Relaxed structures from a DFT study of the step Si2H6(g) → Si2H5* + H* (at the two atoms of one dimer (bare Si and bare Si)) on clean Si0.5Ge0.5(001)-2×1

They can include metastable forms, forms that only their symmetry keeps from distorting, and reference structures, such as a clean host or a free molecule. Many lattices were held, and may come from another functional. Learned potentials proposed many of the starting structures, and made any amorphous part.

A slab (55 Ge, 38 H and 59 Si atoms), relaxed in r2SCAN+rVV10 with the first 64 atoms held:
152
Lattice="15.6879 0 0 0 15.6879 0 0 0 23" pbc="T T F"
H 1.961 0.828 4.782
H 5.883 0.79 4.75
H 9.805 0.828 4.782
H 13.727 0.79 4.75
H 1.961 3.094 4.782
H 5.883 3.132 4.75
H 9.805 3.094 4.782
H 13.727 3.132 4.75
H 1.961 4.75 4.782
H 5.883 4.75 4.782
H 9.805 4.712 4.75
H 13.727 4.712 4.75
H 1.961 7.016 4.782
H 5.883 7.016 4.782
H 9.805 7.054 4.75
H 13.727 7.054 4.75
H 1.961 8.634 4.75
H 5.883 8.634 4.75
H 9.805 8.634 4.75
H 13.727 8.672 4.782
H 13.727 10.938 4.782
H 1.961 10.976 4.75
H 5.883 10.976 4.75
H 9.805 10.976 4.75
H 1.961 12.594 4.782
H 5.883 12.594 4.782
H 9.805 12.556 4.75
H 13.727 12.594 4.782
H 1.961 14.86 4.782
H 5.883 14.86 4.782
H 9.805 14.898 4.75
H 13.727 14.86 4.782
Si 1.961 1.961 5.75
Ge 5.883 1.961 5.75
Si 9.805 1.961 5.75
Ge 13.727 1.961 5.75
Si 1.961 5.883 5.75
Si 5.883 5.883 5.75
Ge 9.805 5.883 5.75
Ge 13.727 5.883 5.75
Ge 1.961 9.805 5.75
Ge 5.883 9.805 5.75
Ge 9.805 9.805 5.75
Si 13.727 9.805 5.75
Si 1.961 13.727 5.75
Si 5.883 13.727 5.75
Ge 9.805 13.727 5.75
Si 13.727 13.727 5.75
Si 0 1.961 7.137
Ge 3.922 1.961 7.137
Si 7.844 1.961 7.137
Ge 11.766 1.961 7.137
Ge 0 5.883 7.137
Si 3.922 5.883 7.137
Ge 7.844 5.883 7.137
Ge 11.766 5.883 7.137
Ge 0 9.805 7.137
Si 3.922 9.805 7.137
Si 7.844 9.805 7.137
Si 11.766 9.805 7.137
Ge 0 13.727 7.137
Ge 3.922 13.727 7.137
Si 7.844 13.727 7.137
Si 11.766 13.727 7.137
Si 7.823 0 8.48
Si 15.629 0.033 8.51
Si 3.976 3.949 8.482
Ge 7.832 3.894 8.534
Si 11.843 3.923 8.529
Ge 15.642 3.891 8.541
Ge 3.901 7.846 8.518
Si 15.656 7.844 8.52
Ge 7.814 7.873 8.539
Ge 11.777 7.877 8.542
Ge 3.96 11.738 8.531
Si 7.864 11.762 8.468
Si 11.793 11.766 8.471
Si 15.683 11.768 8.515
Ge 3.908 -0.001 8.573
Ge 11.781 15.655 8.562
Si 1.877 0.028 9.822
Ge 2.021 3.882 9.812
Ge 9.866 3.881 9.844
Si 1.896 7.876 9.814
Si 9.787 7.89 9.841
Si 1.949 11.74 9.792
Si 9.826 11.759 9.761
Si 9.743 15.656 9.826
Si 13.744 0.007 9.989
Ge 5.869 3.922 10.007
Si 13.717 3.904 9.998
Ge 5.852 7.858 10.025
Ge 13.751 7.869 10.012
Ge 5.96 11.761 9.979
Ge 13.743 11.778 9.959
Ge 5.907 15.681 10.002
Si 1.94 9.823 11.12
Si 9.839 9.842 11.116
Ge 1.945 13.717 11.145
Si 9.791 13.686 11.11
Si 1.964 1.928 11.181
Si 9.793 1.895 11.171
Ge 1.952 5.898 11.174
Ge 9.859 5.914 11.174
Si 13.719 1.96 11.358
Si 13.759 9.836 11.423
Si 13.773 13.756 11.378
Ge 5.837 1.956 11.49
Ge 5.869 5.89 11.49
Ge 13.755 5.86 11.464
Ge 5.872 9.821 11.492
Ge 5.914 13.711 11.486
Si 0.111 9.746 12.645
Ge 11.698 13.601 12.631
Ge 0.052 1.91 12.693
Si 3.755 2.038 12.732
Ge 11.697 2.096 12.701
Si 8.013 9.816 12.661
Si 3.735 9.905 12.674
Ge 11.679 9.874 12.672
Si 3.814 13.57 12.725
Si 0.056 13.827 12.715
Si 8.016 13.811 12.717
Ge 7.958 1.803 12.766
Ge 3.809 5.772 12.845
Ge 11.679 5.844 12.802
Si 0.109 6.022 12.762
Ge 7.969 5.974 12.782
Si 0.949 11.795 13.412
Si 0.959 3.974 13.482
Si 2.875 7.872 13.453
Si 8.939 11.808 13.453
Ge 2.928 15.634 13.523
Ge 10.784 15.676 13.5
Ge 8.938 3.889 13.61
Si 11.104 7.898 13.91
Si 8.706 7.956 13.951
Si 0.635 7.92 14.111
Si 11.238 3.926 14.24
Si 8.487 15.603 14.222
Ge 3.246 11.731 14.271
Ge 11.225 11.761 14.293
Ge 0.522 15.674 14.311
Ge 3.241 3.842 14.362
H 11.59 7.969 15.319
H 4.853 8.565 15.404
H 5.372 6.225 15.665
Si 7.898 8.041 16.14
Si 5.61 7.579 16.23
H 8.188 9.383 16.715
H 8.616 7.014 16.945
H 5.083 7.624 17.616

A slab (55 Ge, 38 H and 59 Si atoms), relaxed in rev-vdW-DF2 with the first 64 atoms held:
152
Lattice="15.6879 0 0 0 15.6879 0 0 0 23" pbc="T T F"
H 1.961 0.828 4.782
H 5.883 0.79 4.75
H 9.805 0.828 4.782
H 13.727 0.79 4.75
H 1.961 3.094 4.782
H 5.883 3.132 4.75
H 9.805 3.094 4.782
H 13.727 3.132 4.75
H 1.961 4.75 4.782
H 5.883 4.75 4.782
H 9.805 4.712 4.75
H 13.727 4.712 4.75
H 1.961 7.016 4.782
H 5.883 7.016 4.782
H 9.805 7.054 4.75
H 13.727 7.054 4.75
H 1.961 8.634 4.75
H 5.883 8.634 4.75
H 9.805 8.634 4.75
H 13.727 8.672 4.782
H 13.727 10.938 4.782
H 1.961 10.976 4.75
H 5.883 10.976 4.75
H 9.805 10.976 4.75
H 1.961 12.594 4.782
H 5.883 12.594 4.782
H 9.805 12.556 4.75
H 13.727 12.594 4.782
H 1.961 14.86 4.782
H 5.883 14.86 4.782
H 9.805 14.898 4.75
H 13.727 14.86 4.782
Si 1.961 1.961 5.75
Ge 5.883 1.961 5.75
Si 9.805 1.961 5.75
Ge 13.727 1.961 5.75
Si 1.961 5.883 5.75
Si 5.883 5.883 5.75
Ge 9.805 5.883 5.75
Ge 13.727 5.883 5.75
Ge 1.961 9.805 5.75
Ge 5.883 9.805 5.75
Ge 9.805 9.805 5.75
Si 13.727 9.805 5.75
Si 1.961 13.727 5.75
Si 5.883 13.727 5.75
Ge 9.805 13.727 5.75
Si 13.727 13.727 5.75
Si 0 1.961 7.137
Ge 3.922 1.961 7.137
Si 7.844 1.961 7.137
Ge 11.766 1.961 7.137
Ge 0 5.883 7.137
Si 3.922 5.883 7.137
Ge 7.844 5.883 7.137
Ge 11.766 5.883 7.137
Ge 0 9.805 7.137
Si 3.922 9.805 7.137
Si 7.844 9.805 7.137
Si 11.766 9.805 7.137
Ge 0 13.727 7.137
Ge 3.922 13.727 7.137
Si 7.844 13.727 7.137
Si 11.766 13.727 7.137
Si 7.836 0 8.499
Si 15.631 0.041 8.535
Si 3.974 3.956 8.5
Ge 3.894 7.845 8.542
Si 15.661 7.844 8.548
Si 7.87 11.761 8.476
Si 11.783 11.766 8.485
Si 15.681 11.769 8.538
Ge 7.838 3.888 8.565
Si 11.848 3.923 8.558
Ge 15.642 3.886 8.573
Ge 7.821 7.878 8.575
Ge 11.771 7.882 8.575
Ge 3.954 11.732 8.563
Ge 11.78 15.649 8.596
Ge 3.903 15.685 8.612
Si 1.934 11.736 9.841
Si 9.818 11.759 9.796
Si 1.869 0.033 9.881
Ge 2.029 3.88 9.873
Ge 9.876 3.87 9.91
Si 1.892 7.881 9.869
Si 9.79 7.893 9.916
Si 9.741 15.654 9.885
Si 13.753 0.012 10.027
Si 13.712 3.905 10.04
Ge 5.974 11.758 10.018
Ge 13.736 11.784 9.992
Ge 5.923 15.679 10.048
Ge 5.86 3.921 10.052
Ge 5.847 7.861 10.078
Ge 13.758 7.877 10.058
Si 1.935 9.827 11.185
Si 9.839 9.856 11.186
Ge 1.943 13.713 11.226
Si 9.785 13.677 11.168
Si 1.966 1.922 11.263
Si 9.793 1.88 11.263
Ge 1.958 5.907 11.27
Ge 9.864 5.91 11.278
Si 13.718 1.962 11.401
Si 13.784 13.767 11.423
Ge 13.762 5.859 11.532
Si 13.768 9.848 11.481
Ge 5.832 1.955 11.57
Ge 5.864 5.889 11.574
Ge 5.87 9.826 11.576
Ge 5.926 13.704 11.563
Si 0.107 9.746 12.72
Ge 11.706 13.594 12.696
Ge 0.038 1.914 12.778
Si 3.746 2.032 12.831
Ge 11.72 2.126 12.804
Si 8.024 9.831 12.753
Si 3.719 9.903 12.759
Ge 11.692 9.907 12.76
Si 3.822 13.533 12.824
Si 0.034 13.839 12.809
Si 8.032 13.814 12.808
Ge 7.959 1.788 12.885
Ge 11.698 5.839 12.928
Ge 7.962 5.98 12.919
Si 0.1 6.05 12.872
Ge 3.818 5.744 12.991
Si 2.849 7.863 13.55
Si 0.937 11.802 13.504
Si 0.955 3.994 13.586
Si 8.969 11.816 13.572
Ge 2.913 15.607 13.633
Ge 10.778 15.686 13.609
Ge 8.98 3.886 13.764
Si 11.127 7.922 14.02
Si 8.725 7.987 14.068
Si 0.593 7.947 14.263
Si 11.319 3.93 14.436
Ge 3.252 11.707 14.432
Si 8.457 15.578 14.386
Ge 3.242 3.802 14.547
Ge 11.282 11.783 14.463
Ge 0.471 15.676 14.464
H 11.62 8.015 15.442
H 4.832 8.564 15.462
H 5.396 6.223 15.755
Si 5.6 7.596 16.318
Si 7.893 8.096 16.26
H 8.155 9.459 16.832
H 8.615 7.081 17.097
H 5.035 7.64 17.702

A slab (55 Ge, 38 H and 59 Si atoms), relaxed in PBEsol with the first 64 atoms held:
152
Lattice="15.6879 0 0 0 15.6879 0 0 0 23" pbc="T T F"
H 1.961 0.828 4.782
H 5.883 0.79 4.75
H 9.805 0.828 4.782
H 13.727 0.79 4.75
H 1.961 3.094 4.782
H 5.883 3.132 4.75
H 9.805 3.094 4.782
H 13.727 3.132 4.75
H 1.961 4.75 4.782
H 5.883 4.75 4.782
H 9.805 4.712 4.75
H 13.727 4.712 4.75
H 1.961 7.016 4.782
H 5.883 7.016 4.782
H 9.805 7.054 4.75
H 13.727 7.054 4.75
H 1.961 8.634 4.75
H 5.883 8.634 4.75
H 9.805 8.634 4.75
H 13.727 8.672 4.782
H 13.727 10.938 4.782
H 1.961 10.976 4.75
H 5.883 10.976 4.75
H 9.805 10.976 4.75
H 1.961 12.594 4.782
H 5.883 12.594 4.782
H 9.805 12.556 4.75
H 13.727 12.594 4.782
H 1.961 14.86 4.782
H 5.883 14.86 4.782
H 9.805 14.898 4.75
H 13.727 14.86 4.782
Si 1.961 1.961 5.75
Ge 5.883 1.961 5.75
Si 9.805 1.961 5.75
Ge 13.727 1.961 5.75
Si 1.961 5.883 5.75
Si 5.883 5.883 5.75
Ge 9.805 5.883 5.75
Ge 13.727 5.883 5.75
Ge 1.961 9.805 5.75
Ge 5.883 9.805 5.75
Ge 9.805 9.805 5.75
Si 13.727 9.805 5.75
Si 1.961 13.727 5.75
Si 5.883 13.727 5.75
Ge 9.805 13.727 5.75
Si 13.727 13.727 5.75
Si 0 1.961 7.137
Ge 3.922 1.961 7.137
Si 7.844 1.961 7.137
Ge 11.766 1.961 7.137
Ge 0 5.883 7.137
Si 3.922 5.883 7.137
Ge 7.844 5.883 7.137
Ge 11.766 5.883 7.137
Ge 0 9.805 7.137
Si 3.922 9.805 7.137
Si 7.844 9.805 7.137
Si 11.766 9.805 7.137
Ge 0 13.727 7.137
Ge 3.922 13.727 7.137
Si 7.844 13.727 7.137
Si 11.766 13.727 7.137
Si 7.825 0 8.482
Si 15.625 0.036 8.513
Ge 7.836 3.891 8.544
Si 11.847 3.924 8.536
Si 3.978 3.951 8.483
Ge 3.898 7.845 8.521
Si 15.656 7.844 8.527
Ge 7.816 7.874 8.548
Ge 3.958 11.736 8.539
Si 7.866 11.762 8.464
Si 11.794 11.766 8.472
Si 15.681 11.767 8.518
Ge 3.902 -0.001 8.584
Ge 15.642 3.89 8.552
Ge 11.778 7.878 8.55
Ge 11.778 15.653 8.572
Si 1.869 0.033 9.836
Ge 2.026 3.878 9.828
Si 1.896 7.876 9.827
Si 1.943 11.735 9.801
Si 9.824 11.757 9.763
Si 9.739 15.651 9.842
Ge 9.874 3.871 9.865
Si 9.79 7.889 9.861
Si 13.746 0.011 9.995
Ge 5.865 3.919 10.015
Si 13.716 3.91 10.011
Ge 5.848 7.859 10.035
Ge 13.754 7.874 10.024
Ge 5.967 11.762 9.981
Ge 13.743 11.782 9.965
Ge 5.909 15.68 10.01
Si 1.94 9.822 11.134
Si 9.84 9.846 11.129
Si 9.788 13.677 11.121
Si 1.963 1.925 11.206
Si 9.795 1.883 11.204
Ge 1.96 5.901 11.203
Ge 9.861 5.911 11.205
Ge 1.942 13.715 11.161
Si 13.721 1.963 11.362
Si 13.764 9.843 11.435
Si 13.783 13.764 11.381
Ge 5.831 1.954 11.506
Ge 5.865 5.889 11.504
Ge 13.758 5.865 11.487
Ge 5.87 9.826 11.503
Ge 5.917 13.709 11.5
Ge 11.704 13.59 12.633
Ge 0.048 1.922 12.714
Ge 11.712 2.121 12.73
Si 0.115 9.747 12.655
Si 8.014 9.826 12.668
Si 3.733 9.92 12.686
Ge 11.681 9.898 12.69
Si 3.814 13.545 12.74
Si 8.019 13.829 12.732
Si 0.05 13.858 12.74
Ge 7.953 1.785 12.792
Si 3.751 2.047 12.755
Ge 11.681 5.839 12.842
Ge 7.962 5.981 12.814
Si 0.112 6.064 12.793
Ge 3.819 5.752 12.891
Si 0.965 11.814 13.384
Si 8.968 11.822 13.431
Si 0.98 4.004 13.465
Si 2.872 7.872 13.45
Ge 2.912 15.624 13.517
Ge 10.773 15.683 13.486
Ge 8.963 3.884 13.611
Si 11.1 7.914 13.928
Si 8.706 7.975 13.971
Si 0.634 7.949 14.168
Si 11.259 3.93 14.307
Ge 3.241 11.726 14.314
Ge 11.237 11.775 14.339
Si 8.484 15.594 14.272
Ge 0.517 0.005 14.354
Ge 3.237 3.827 14.421
H 4.743 8.508 15.301
H 11.58 7.999 15.355
H 5.315 6.174 15.663
Si 7.819 8.066 16.134
Si 5.531 7.567 16.183
H 8.064 9.424 16.729
H 8.517 7.044 16.987
H 4.98 7.655 17.574
